Calculated properties

| Crystal | Space group | Theory | Result |
|---|---|---|---|
| Sr2Rh2Br | P63/mmc | r2SCAN+rVV10 | lightness in the CIE L*a*b* color space 70; CIELAB red-green coordinate a* 2; colour coordinate b* -2; C* value in CIELAB color space 2 |
| SrScInBr6 | P-31c, No. 163 | r2SCAN+rVV10 | unsigned quadrupole coupling constant (QCC) of Sc 0.920 MHz; highest NQR transition frequency for Sc 0.197 MHz; Vzz(In) 0.58 ×10²¹ V/m²; asymmetry parameter of the electric field gradient at In 0.00; unsigned quadrupole coupling constant (QCC) of In 10.8 MHz; highest NQR transition frequency for In 1.80 MHz |